Mg13Mn in C2/m, no. 12 was studied in r2SCAN, where its ΔEf equals 0.03 eV atom⁻¹.
AgFe(CO3)2 in R-3 was studied in r2SCAN+U, where its average Bader volume of Ag equals 18.1 Å^3, its average Bader volume of Fe equals 7.7 Å^3, its average Bader volume of C equals 3.1 Å^3 and its average Bader volume of O equals 12.8 Å^3.
CoIr2Al4 in R-3m was studied in r2SCAN, where its density of states at the Fermi energy including spin-orbit interaction equals 0.45 per eV per atom and its cohesive energy including spin-orbit coupling equals 5.32 eV atom⁻¹.
Within r2SCAN, BaMg2InGe in I4mm is found to have an intensity reflection coefficient at 450 nm of 47 %, an intensity reflection coefficient at 550 nm of 48 %, an intensity reflection coefficient at 633 nm of 53 % and an intensity reflection coefficient at 650 nm of 53 %.
NbVWMo in F-43m, no. 216 was studied in r2SCAN, where its 4d-projected local density of states at the Fermi level per eV per niobium atom equals 0.60, its 3d-projected local density of states at the Fermi level per eV per vanadium atom equals 1.12, its 5d-projected local density of states at the Fermi level per eV per tungsten atom equals 0.40 and its 4d-projected local density of states at the Fermi level per eV per molybdenum atom equals 0.42.
Ru2Rh9Pt in P4/mmm, no. 123 was studied in r2SCAN, where its L* value equals 92, its colour parameter a* equals 0.00, its CIE 1976 b* coordinate equals 3 and its C* value in CIELAB color space equals 3.
SrSn8 in I4/mmm was studied in r2SCAN, where its N(EF) equals 0.56 per eV per atom.
Na2HoBiS4 in P2/m, no. 10 was studied in r2SCAN, where its volume per atom equals 23.1 Å³ per atom.
Within r2SCAN, V3SiS6 in P6_3/mcm, no. 193 is found to have a 3p-projected electron count per Si site in the occupied bands of 2.2, a 3d-projected electron count per V site in the occupied bands of 3.9, a normalized first moment of the occupied V 3d projected density of states about the VBM of -2.30 eV, a 3p-projected electron count per S site in the occupied bands of 4.5 and a normalized first moment of the occupied S 3p projected density of states about the VBM of -4.18 eV.
C9H6CoN6O2 in C2/m, no. 12 was studied in r2SCAN+rVV10, where its in-plane hole mass equals 29 m_e, its mdh* equals 11 m_e, its valence band effective density of states Nv at 300 K equals 8.8e+20 cm⁻³, its separation of the two highest valence bands in the VBM spin channel equals 0.00 eV and its energy offset to the valence-band maximum of the other spin channel equals 0.16 eV.
Within r2SCAN+rVV10, Sr6P3N in R-3, no. 148 is found to have a CBM effective mass of 0.28 m_e.
Within r2SCAN, VW2Mo in P4/mmm is found to have a real relative permittivity (n² − k²) at 633 nm of -2.0 and an imaginary permittivity ε″ at 633 nm of 25.
Within r2SCAN, La3Ta2N5Se2 in I4/mmm, no. 139 is found to have a K0 of 125 GPa.
Within r2SCAN+U, Tl2MnF6 in Fm-3m, no. 225 is found to have an elastic constant C11 of 33.6 GPa, an elastic constant C12 of 19.8 GPa and an elastic constant C44 of 6.4 GPa.
YPdTeO6 in P-31c, no. 163 was studied in r2SCAN, where its magnetization M equals 0.00 μB per atom.
Y4PtAl in F-43m, no. 216 was studied in r2SCAN, where its number of electrons outside the atoms per formula unit equals 0.19.
Sr2NdCu2GaO7 in Ima2, no. 46 was studied in r2SCAN, where its average spin moment ms per Cu site including the moments it induces equals 0.64 μB.
NiAg2Zn3 in Cmmm, no. 65 was studied in r2SCAN, where its N(EF) equals 0.34 per eV per atom.
Within r2SCAN, InTaSe2 in P-6m2, no. 187 is found to have a N(EF) of 0.36 per eV per atom.
Within r2SCAN, Sr2MgAg4Sn3 in P-4m2, no. 115 (remark: metallic, and in good metals electrons carry most of the heat) is found to have a Pugh ratio (K/G) of 2.92, a longitudinal sound velocity of 3.51 km s⁻¹, a transverse acoustic velocity of 1.70 km s⁻¹, an average acoustic velocity of 1.91 km s⁻¹, a Debye temperature TD of 194 K and a κ_min of 0.45 W/m-K.
La3PdIn5 in P-62m, no. 189 was studied in r2SCAN, where its shortest Pd–In bond length equals 2.98 Å, its minimum In–In interatomic distance equals 3.02 Å and its shortest La–Pd bond length equals 3.06 Å.
Within r2SCAN+rVV10, Pb2BiAuTe2S3 in Pmmn (remark: metallic, and in good metals electrons carry most of the heat) is found to have a Pugh ratio (K/G) of 2.26, a longitudinal sound velocity of 3.06 km s⁻¹, a transverse acoustic velocity of 1.62 km s⁻¹, an average acoustic velocity of 1.81 km s⁻¹, a Debye temperature TD of 180 K and a κ_min of 0.39 W/m-K.
Within r2SCAN+U+rVV10, Rb3NaCo2Br8 in P-3m1 is found to have a hull distance of 38 meV per atom and a ρ of 3.65 g/cc.
Within r2SCAN, Sc4CTe2S in P2/m is found to have an imaginary part of the interband dielectric function at 0.5 eV of 22, an imaginary part of the interband dielectric function at 0.75 eV of 11, an imaginary part of the interband dielectric function at 1 eV of 14, an imaginary part of the interband dielectric function at 1.25 eV of 11, an imaginary part of the interband dielectric function at 1.5 eV of 8.6 and an imaginary part of the interband dielectric function at 2 eV of 7.9.